crystal  symmetry  theory  result
Y5In3  P63/mcm, hexagonal  r2SCAN  unscreened plasma energy of free electrons 1.63 eV; lowest plasmon 12.45 eV; plasmonic quality −ε1/ε2 at 633 nm 0.26; sunlight absorbed by an opaque piece 48 %; daylight through a 10 nm film 37 %; width of hyperbolic range 0.00 eV
SrCa2TeO6  P21/c, monoclinic  r2SCAN  mean electron mass 0.53 m_e
Sr3Ir4Sn4  I-43m, cubic  r2SCAN  colour CIELAB (L*) 71; colour CIELAB (a*) 2; colour CIELAB (b*) 3; colour CIELAB (C*) 4
Cr4WF12  I4/mmm  r²SCAN+U shifted to the HSE06 gap  refractive index at 589 nm (across c) 1.55; refractive index at 589 nm (along c) 1.56
Li2PaCoH8  P2/m, monoclinic  r2SCAN  permittivity at 633 nm (ε1) 2.8; permittivity at 633 nm (ε2) 1.7
AgGa3  Pm-3m, cubic  r2SCAN  plasma frequency 10.49 eV; rms Fermi velocity 14.1 ×10⁵ m/s; resistivity times mean free path 6.51 ×10⁻¹⁶ Ω m²
Sc4CO  Imma  r2SCAN  energy of formation -1.4 eV/atom
CaYAgGe  F-43m, cubic  r2SCAN  electrons per atom (filled shells, Ge 4p) 3.6; band centre from the Fermi level (filled shells, Ge 4p) -2.41 eV
Ir2Si  Pnma, orthorhombic  r2SCAN  elastic constant (C11) 423 GPa; elastic constant (C12) 227 GPa; elastic constant (C13) 251 GPa; elastic constant (C22) 477 GPa; elastic constant (C23) 244 GPa; elastic constant (C33) 389 GPa
C16H12F2N2O2  P-1, triclinic  r²SCAN+rVV10  electrons per atom (filled shells, N 2p) 3.8; band centre from the valence band top (filled shells, N 2p) -4.68 eV; electrons per atom (filled shells, F 2p) 5.3; band centre from the valence band top (filled shells, F 2p) -6.30 eV
Li2PbGeS4  I-42m, tetragonal  r2SCAN  field gradient Vzz (Li) 0.184 ×10²¹ V/m²; field gradient's asymmetry (Li) 0.00; quadrupole coupling size (Li) 0.178 MHz; highest NQR line (Li) 0.089 MHz; field gradient Vzz (Pb) 2.07 ×10²¹ V/m²; field gradient's asymmetry (Pb) 0.00
Ca2Mg2As3  C2/m  r2SCAN  distance to the next valence band 0.42 eV
Ti2Au8Zn  C2/m  r2SCAN  energy of formation -0.3 eV/atom
PtAg4Au  C2/m  r2SCAN  permittivity at 633 nm (ε1) -9.0; permittivity at 633 nm (ε2) 11
Rb2CeCuF8  P-1, triclinic  r2SCAN  magnetisation 0.059 T
CaAu2Ga  P63/mmc, hexagonal  r2SCAN  energy of formation -0.6 eV/atom
Rb2PaIr3O12  R-3m, rhombohedral  r2SCAN  magnetisation 0.021 T; spin polarisation at Fermi level -8 %
Pd2Pt8Sb  C2/m, monoclinic  r2SCAN  field gradient Vzz (Pd) 1.80 ×10²¹ V/m²; field gradient's asymmetry (Pd) 0.27; quadrupole coupling size (Pd) 28.7 MHz; highest NQR line (Pd) 8.47 MHz; field gradient Vzz (Sb) 3.53 ×10²¹ V/m²; field gradient's asymmetry (Sb) 0.81
ordered Sr0.5Ca0.5MoO4  I-4m2, tetragonal  r2SCAN  shear modulus 25.9 GPa; Young's modulus 69.3 GPa; Poisson ratio 0.34; density 3.91 g/cm³; hydrostatic bulk modulus 71.6 GPa; universal anisotropy index 3.6
La8CoIr3  R-3m  r²SCAN+rVV10  resistivity times mean free path along worst axis 22.4 ×10⁻¹⁶ Ω m²; spin polarisation of current -9 %
Ag6TcCl12  R-3, rhombohedral  r²SCAN+rVV10  net moment 0.0 μB/atom
Cs5BiO4F2  Amm2  r²SCAN+rVV10  field gradient Vzz (Bi) -2.77 ×10²¹ V/m²; field gradient's asymmetry (Bi) 0.51; quadrupole coupling size (Bi) 28.3 MHz; highest NQR line (Bi) 4.61 MHz; field gradient Vzz (F) 0.94 ×10²¹ V/m²; field gradient's asymmetry (F) 0.44
ordered Zr0.5Ti0.5Zn  P4/mmm, tetragonal  r2SCAN  unscreened plasma energy of free electrons 1.87 eV; least unscreened plasma energy over polarisations 1.71 eV; lowest plasmon 15.21 eV; plasmonic quality −ε1/ε2 at 633 nm 0.05; sunlight absorbed by an opaque piece 44 %; daylight through a 10 nm film 23 %
Li4PmTm3Te8  R-3m  r²SCAN+rVV10  distance to the next valence band 0.00 eV
Tl5GaCl8  F-43m, cubic  r²SCAN+SOC  r2SCAN gap with the coupling 3.56 eV
ordered Hf2NiSb0.5P0.5  Pm, monoclinic  r2SCAN  energy of formation -0.8 eV/atom
BaNiIrO6  P312, trigonal  r²SCAN+U  energy of formation -1.4 eV/atom
Ba3MgNp2O9  P-3m1, trigonal  r2SCAN  energy of formation -3.3 eV/atom
Mg2CoNpO6  R3  r²SCAN+U shifted to the HSE06 gap  onset of direct absorption at 1 per μm 3.41 eV; calculated onset above band gap 0.48 eV; onset of direct absorption at 10 per μm 3.67 eV; direct absorption at 589 nm 0.00 per μm; efficiency of an ideal solar cell 0.5 μm thick by direct absorption 1.5 %
RaPuF6  R-3m  r2SCAN  hole mass (in the ab plane) 42 m_e; hole mass (along c) 39 m_e
ZrTaTe4  P-3m1, trigonal  r²SCAN+rVV10  mean Bader basin volume (Zr) 14.7 Å³; mean Bader basin volume (Ta) 16.3 Å³; mean Bader basin volume (Te) 35.5 Å³
Y3CrAl3Sn2  P-62m, hexagonal  r2SCAN  electrons per atom (filled shells, Y 4d) 2.2; band centre from the Fermi level (filled shells, Y 4d) -2.21 eV; electrons per atom (filled shells, Cr 3d) 5.0; band centre from the Fermi level (filled shells, Cr 3d) -1.99 eV; electrons per atom (filled shells, Al 3p) 2.3; band centre from the Fermi level (filled shells, Al 3p) -3.03 eV